According to an independent-particle absorption spectrum (r2SCAN, shifted to HSE06's gap), double perovskite Ba2MgMoO6 has a birefringence at 589 nm of 0.000, an optical constant n at 589 nm of 2.29 and a theoretical offset of the absorption edge above E_g of 0.32 eV.